Simulation summary

mBEEF run on Mo5W2C7 [P-6m2, hexagonal], substitutional silicon on the carbon site (Si_C) (site 2 of 4), dopant: Si, 4.76% finished: DOS near EF (about ±0.4 eV) = 0.229 states/eV per atom
DFT-LDA run on Bi2AgS3Cl [P2_1/m, monoclinic], (010)-oriented surface, 6.0 Å thick layer (remark: doubtful: it includes the strain energy of another functional's geometry) finished: surface energy γ = 0.82 J/m^2
HSE03 run on InSbSe [Cm, monoclinic] finished: calculated minimum vertical band gap = 1.762 eV
r2SCAN meta-GGA run on SnHgS2 [P-1], (001) surface, 9.2 Å film finished: surface energy γ = 0.38 J/m^2
TM run on Sr4GeSeI2 [P2/m, monoclinic], neutral missing iodine atom (v_I) (site 2 of 2), 32-atom supercell, elemental reference states (remark: doubtful: it includes the strain energy of another functional's geometry) finished: E_f = 3.92 eV
PET-OMat-S (machine-learned potential) run on TaMnGa2 [P4/mmm], neutral Ga vacancy, 32-atom cell, from the pure elements finished: E_f = 1.58 eV
r2SCAN meta-GGA run on SnAg2Sb [P2_1/m, monoclinic], neutral missing tin atom (v_Sn), 32-atom supercell finished: average nearest-neighbor outward relaxation at the defect site = -0.006 angstrom, maximum atomic displacement in the host lattice = 0.218 angstrom
HSE06 hybrid DFT run on YSeO3F [P2_1/c, monoclinic], (001)-oriented surface, 3.5 Å thick layer finished: calculated bandgap = 6.36 eV
r2SCAN meta-GGA run on ZnTe [F-43m, cubic], substitutional hafnium on the zinc site (Hf_Zn), dopant: Hf, 12.5% finished: calculated largest gap near EF = 1.324 eV, calculated gap between the highest occupied and lowest unoccupied levels = 0.000 eV [measured: undoped ZnTe (F-43m): band gap 2.2 eV (approximate)]
GGA-PBEsol run on Y4N2STe2 [C2/m, monoclinic] finished: V/N = 23.4 Å^3/atom
r2SCAN meta-GGA run on FeRu2Sn3 [Imma] finished: magnetic moment per atom = 0.54 μ_B/atom
DD-RSH-CAM run on YScO3 [Pnma], La substituting for Sc, 12.5% La finished: calculated largest gap near EF = 7.417 eV, calculated gap between the highest occupied and lowest unoccupied levels = 7.417 eV [measured: YScO3 (amorphous): band gap 6.0 eV (film)]
PET-OMAD-S (machine-learned potential) run on Pd3PtCa2Si4 [P-4m2, tetragonal], neutral antisite platinum on the palladium sublattice (Pt_Pd) (5-fold site), 40-atom supercell, elemental reference states finished: E_f = -0.59 eV
r2SCAN meta-GGA run on SnY4La4Ge3O2 [Amm2, orthorhombic] finished: formation energy per atom = -1.60 eV per atom
r2SCAN+SOC run on AlGa3Ir4 [P4/mmm, tetragonal] finished: DOS near EF (about ±0.4 eV) = 0.298 states/eV per atom
HSE06 hybrid DFT run on GaAuNi2 [P4/mmm, tetragonal], neutral missing gold atom (v_Au), 32-atom supercell finished: DOS near EF (about ±0.4 eV) = 0.364 states/eV per atom